{"formula": "CuAl2", "sg": "I4/mcm", "case": "randomly placed Ni atoms on Cu sites, 24.8 per 100 lattice sites, or 74% of the Cu sites", "xc": "DFT-PBEsol", "RMS atomic displacement from lattice sites [Å]": 0.06, "maximum principal strain of any cell against the equal-volume ideal crystal, uncertainty up to 2 percentage points [%]": 0.9}